Crystal  Space group  System  lab value  Functional  Remark  Surface energy [J m-2]
orthorhombic CdSb2 (100) surface  Pna2_1  22.7 Å film  -  PBE  -  0.19
brookite O2Ti (010) surface  Pbca  9.3 Å film  O2Ti (brookite, Pbca): mean surface energy = 1 J/m² (calorimetry)  PBE  -  0.79
CsCl-type RhSc (110) surface  -  9.0 Å film  -  SCAN  doubtful: it includes the strain energy of another functional's geometry  1.80
Ga2AlAs3  P3m1  (11-20) surface, 10.1 Å film  -  PBEsol  -  0.74
tetragonal Cu3SbSe4 (100) surface  I-42m  8.6 Å film  -  r2SCAN  doubtful: it includes the strain energy of another functional's geometry  0.61
PaPt3  P63/mmc  (0001) surface, 10.1 Å film  -  r2SCAN  -  1.44
trigonal Al3AsP2 (11-20) surface  P3m1  7.9 Å film  -  RPBE+D3  doubtful: it includes the strain energy of another functional's geometry  0.96
HfMoN2  P-6m2  (11-20) surface, 7.3 Å film  -  PBEsol  -  2.44
cubic Ru (111) surface  Fm-3m  19.6 Å film  -  PBEsol  -  2.83
zinc-blende InSb  F-43m  (110) surface, 11.5 Å film  -  PBEsol  -  0.45
monoclinic Mo3W (100) surface  C2/m  4.4 Å film  -  EAM (force field)  -  2.29
AgCuNiSn  F-43m  (110) surface, 4.4 Å film  -  PET-MAD-S 1.6 (machine-learned potential)  -  0.98
hcp Y (0001) surface  -  11.1 Å film  -  MEAM (force field)  -  1.66
beta-NaFeO2-type MgN2Si (010) surface  -  12.9 Å film  -  PET-OMat-S (machine-learned potential)  -  1.95
tetragonal Fe2Si2Zr (100) surface  I4/mmm  7.6 Å film  -  PET-OMat-S (machine-learned potential)  -  2.46
α-AlF3 (10-10) surface  -  5.7 Å film  -  PBE  doubtful: it includes the strain energy of another functional's geometry  0.81